Simulation summary

[PBE0-D3(BJ) on r²SCAN+rVV10 geometries] amorphous Ta3N5, reaction Ta-N + HCl → Ta-Cl + H-N of one molecule with one Ta-N bond, at one 2.06 Å bond picked as typical, with the attacked Ta bonded to 5 N, and the leaving N to 4 Ta at angles of 100°, 112° and 134° to the bond (remark: a learned potential made the glass): computed gap of the cell at Γ (before the molecule comes) = 3.08 eV